Q: What does RPBE give for Zr at the Σ13 (510) symmetric tilt grain boundary about [001] in bcc Mo (areal solute density 1/0.76 nm⁻²) (remark: the same calculation in r2SCAN missed its lab check)?
A: The lowest segregation energy, referenced to a substitutional site in bulk Mo (negative values favour segregation) is -1.18 eV.

Q: What does RPBE give for Pd at the coincidence interface of Mo(110) with Ti-terminated TiN(111) (one solute atom per 0.98 nm², matched at 14:13 surface cells, rotated by 0.8°, TiN strained by 0.2% and -2.7%) (remark: not checked against measurements; an idealized interface, with no sites tried inside the TiN)?
A: The lowest segregation energy, referenced to a substitutional site in bulk Mo (negative values favour segregation) is -0.73 eV.

Q: What does RPBE give for Ru at the coincidence interface of Mo(110) with Ru(0001) (solute coverage 1 atom per 1.05 nm², 15:16 coincidence cell, 24.7° rotation, Ru strained 3% and 0.9%) (remark: not checked against measurements; an idealized interface, with no sites tried inside the Ru)?
A: The lowest segregation energy, referenced to a substitutional site in bulk Mo (negative values favour segregation) is -0.40 eV.

Task: estimate the r²SCAN+rVV10 result for Cl at the Mo(110)/bilayer graphene coincidence interface (solute on the most open Mo site, 1.12 nm² per solute atom, 16:22 surface-cell match, 6.2° rotation, graphene strain -0.1% and -2.6%) (remark: not checked against measurements; an idealized interface, with no sites tried inside the graphene; the boundary rebuilt around the solute).
Answer: segregation energy relative to a substitutional site in bulk Mo (negative = favorable segregation) -3.64 eV